With r²SCAN+rVV10, we obtain for SrCr4Se8 (R-3m) a magnetisation of 0.38 T and a spin polarisation at Fermi level of 71 %.

With r2SCAN meta-GGA, we obtain for Zr2IrAl3 (P6_3/mmc, #194) a magnetisation of 0.16 T and a spin polarisation at Fermi level of 31 %.

Calculations on LaY5Mg4 (P4/mmm, #123) with r2SCAN meta-GGA yield a magnetisation of 0.021 T and a spin polarisation at Fermi level of -12 %.

With r2SCAN meta-GGA, we obtain for La4AsN2 (Cmcm, #63) a magnetisation of 0.032 T and a spin polarisation at Fermi level of -16 %.